Simulation summary

monoclinic Hg2Mo2O7 (P2/c); DFT (r2SCAN); computed band gap 2.5 eV
BaSr2Au4 (I-42d); DFT (r2SCAN); mean Bader charge (Ba) 1.33 e; mean Bader charge (Sr) 1.42 e; mean Bader charge (Au) -1.04 e
monoclinic TlHgBr5 (C2/c); r²SCAN+rVV10; mean Bader basin volume (Tl) 24.6 Å³; mean Bader basin volume (Hg) 22.0 Å³; mean Bader basin volume (Br) 37.8 Å³
monoclinic Ag3GeSe2S2 (C2); DFT (r2SCAN); plasma frequency 2.19 eV; rms Fermi velocity 2.13 ×10⁵ m/s; resistivity times mean free path 23.6 ×10⁻¹⁶ Ω m²; lowest plasma frequency 2.09 eV; highest plasma frequency 2.27 eV; resistivity times mean free path along best axis 20.9 ×10⁻¹⁶ Ω m²
CsK2MgBr5 (Immm); r²SCAN+rVV10 shifted to the HSE06 gap; refractive index at 589 nm (along a) 1.72; refractive index at 589 nm (along b) 1.71; refractive index at 589 nm (along c) 1.72
rhombohedral CsNa2BiCl6 (R3); hybrid DFT (HSE06); computed least direct gap 5.18 eV; computed band gap with spin-orbit coupling 3.93 eV; computed least direct gap with spin-orbit coupling 3.96 eV
Rb2Ag2PuTe4 (C2/m); r²SCAN+rVV10; volume 33 Å³ per atom
YZn2 (Fd-3m); DFT (r2SCAN); electrons per atom (filled shells, Y 4d) 2.7; band centre from the Fermi level (filled shells, Y 4d) -1.91 eV; electrons per atom (filled shells, Zn 3d) 10; band centre from the Fermi level (filled shells, Zn 3d) -7.36 eV